Simulation summary

Crystal, Case, Method, N(E) within ~0.4 eV of EF [states/eV per atom]
A15 trimolybdenum silicide, "point defect Bi_Mo, on 1 of 24 sublattice sites", SOGGA, 0.530